| Compound | Case | Functional | net potential-energy increase ΔEp after 2.1 fs [eV] | net potential-energy increase ΔEp after 4.93 fs [eV] | net potential-energy increase ΔEp after 9.61 fs [eV] | net potential-energy increase ΔEp after 18.1 fs [eV] | net potential-energy increase ΔEp after 29.1 fs [eV] | net potential-energy increase ΔEp after 40.05 fs [eV] |
|---|---|---|---|---|---|---|---|---|
| initially bare Si(100), with buckled dimers (p(2×2)), then modified (added HCl: 6.8 per nm²) | recoil ejection of H from the surface, kick along the outward normal to the H atom, which has 1 H-Si bond to the surface and lies 1.87 Å below the highest atom, 1.18 nm² cell at 0 K, one trajectory after a recoil of 3.861 eV | r2SCAN molecular dynamics | 1.20 | 2.75 | 3.43 | 3.57 | 3.49 | 3.46 |